First-principles data

| compound | space group | functional | result |
|---|---|---|---|
| WOTe7Cl5 | Pcca, #54 | r2SCAN+rVV10 shifted to the HSE06 gap | refractive index along the a axis at 589 nm 3.45; index of refraction for b-polarized light (589 nm) 3.27; index of refraction along c at a wavelength of 589 nm 3.80 |
| ordered KI0.75Cl0.25 | Cmmm, #65 | r2SCAN+rVV10 | hole effective mass along the c axis 1.0 m_0; mh* along b 10 m_0; hole mass along the a-axis 16 m_0 |
| Sr3Ag2Sn | Cmmm | DFT-r2SCAN | elastic constant C44 19.4 GPa; elastic constant C55 22.5 GPa; elastic constant C66 17.3 GPa |
| Ti2Rh9Sn | P4/mmm, #123 | DFT-r2SCAN | intensity reflection coefficient at 450 nm 66 %; intensity reflection coefficient at 550 nm 65 %; intensity reflection coefficient at 633 nm 67 %; intensity reflection coefficient at 650 nm 67 % |
| KTlPu2Cl8 | P2/m | r2SCAN+rVV10 shifted to the HSE06 gap | refractive index (589 nm, 36° from c) 1.84; index of refraction for b-polarized light (589 nm) 1.85; real part of the refractive index at 589 nm with the electric field 37° off the a axis 1.85 |
| ZrGeTe | P4/nmm, #129 | DFT-r2SCAN | real part of the dielectric function at 633 nm 12; imaginary part of the dielectric function at 633 nm 9.2 |
| LaPdZn2Al | Imm2 | DFT-r2SCAN | intensity reflection coefficient at 450 nm 58 %; intensity reflection coefficient at 550 nm 58 %; intensity reflection coefficient at 633 nm 60 %; intensity reflection coefficient at 650 nm 61 % |
| TlCaLaCl6 | P-31c, #163 | r2SCAN+rVV10 | VB1–VB2 splitting 0.32 eV |
| Y3Ag4MnS8 | C2/m, #12 | DFT-r2SCAN | effective mass of electrons 0.42 m_0 |
| Ag3SbS4 | I-42m, #121 | DFT-HSE06 | theoretical electronic band gap 1.2 eV |
| TlBi2Cl7 | P-1, #2 | r2SCAN shifted to the HSE06 gap + SOC | static index of refraction (electronic only) 2.17; ε∞ 4.70; refractive index n (λ = 589 nm) 2.28; optical anisotropy Δn in the long-wavelength limit 0.036; Δn(589 nm) 0.041; Abbe number 13 |
| Ba3Ga2Se6 | C2/c, #15 | r2SCAN + SOC | VB spin splitting 0.00 meV; valence-band spin-splitting coefficient α 0.00 eV Å; conduction-band spin splitting 0.00 meV; conduction-band spin-splitting coefficient α 0.00 eV Å |
| Ru2TaAl | P4/mmm, #123 | DFT-r2SCAN | cell volume per atom 15 A^3/atom |
| ScHfNi2 | Amm2, #38 | DFT-r2SCAN | Sc-3d N(EF) per eV per Sc atom 0.60; Hf-5d N(EF) per eV per Hf atom 0.69; Ni-3d N(EF) per eV per Ni atom 0.24 |
| Ca8P5Cl | I-4, #82 | DFT-r2SCAN | electron effective mass for density of states calculations 2.5 m_0; effective density of states for electrons at room temperature 9.7e+19 cm^-3; energy of the next conduction band above the lowest one 0.05 eV; effective mass of a hole (m*h) 0.78 m_0; density of states effective mass of holes 1.3 m_0; VB effective density of states at room temperature 3.6e+19 cm^-3 |
| BiXeF9 | P-1 | r2SCAN+rVV10 | elastic constant C44 8.6 GPa; elastic constant C55 8.5 GPa; elastic constant C66 18.4 GPa; elastic constant C14 -2.6 GPa; elastic constant C15 2.8 GPa; elastic constant C16 3.9 GPa |